We ran r2SCAN+U on double perovskite Ca₂NiWO₆ and found that its calculated min. direct gap is 3.44 eV.

We ran HSE on InGa4As5 in Imm2 and found that its calculated min. direct gap is 1.08 eV and its calculated band gap with SOC is 0.99 eV. Experiment gives Ga0.8In0.2As (alloy, F-43m) a band gap of 1.13 eV (film, 300 K, direct; epitaxial single crystal on (100) GaAs, n = 1e17-1e18 cm-3, electroreflectance).

We ran HSE on NaC₁₀NF₁₄ in P-1 and found that its calculated min. direct gap is 4.20 eV.

When Ag₂GeSe₂S in Cmc2₁ is calculated with HSE06+D3, the calculated min. direct gap is 1.46 eV, the density is 5.66 g/cm³ and the ΔE vs. competing phases is 33 meV atom⁻¹.